Computed values

Calculations on monoclinic HgMg$_2$Se$_3$ (space group Cc) with MACE-MPA-0 (machine-learned potential) yield an arithmetic mean of the Voigt and Reuss shear moduli of 16.28 GPa, a Young's modulus E in the Hill approximation of 43.37 GPa, a Poisson's ratio from the Hill-averaged bulk and shear moduli of 0.332, a polycrystalline longitudinal sound velocity of 3.695 km/s, a S-wave velocity of the polycrystalline material of 1.854 km/s and a Debye characteristic temperature from elastic data of 202.9 K.
Calculations on Au₂SnSrZn (space group I4̄m2) with DFT (PBEsol) yield a bulk modulus of 73 GPa.
Calculations on Au substituting for Si in orthorhombic MgSiN2 (space group Pna21) (12.5% Au) with PBEsol+SOC yield a net spin magnetization integrated over the cell of 2.926 μ_B, a maximum local spin moment of 0.724 μ_B and a maximum absolute site-resolved orbital moment m$_{orb}$ of 0.195 μ_B.
Calculations on a (10$\bar{1}$0)-oriented surface of α-LiIO$_3$ (14.0 Å film) with vdW-DF-C09 yield a calculated bandgap of 3.44 eV. In experiments on bulk LiIO3 (P63), the band gap is 4.37 eV (298 K).
With HSE06 hybrid DFT, we obtain for cubic PdNa$_2$H$_6$ (space group Fm$\bar{3}$m) a formation energy from the elements of -0.24 eV atom⁻¹.
With WC, we obtain for a neutral nickel-on-tellurium antisite (Ni$_\text{Te}$) in tetragonal InNi$_5$Te (space group P4/mmm) (28-atom cell, from the pure elements) (remark: doubtful: it includes the strain energy of another functional's geometry) an E$_{form}$ of 1.64 eV.
With r2SCAN+D4, we obtain for a (001)-oriented surface of tetragonal AlAu (space group P4/nmm) (15.8 Å film) a surface energy per unit area of 1.19 J/m².
With DFT (PBEsol), we obtain for the (110) surface of Cd2SPo (space group I-42d) (4.4 Å film) a surface energy per unit area of 0.23 J/m².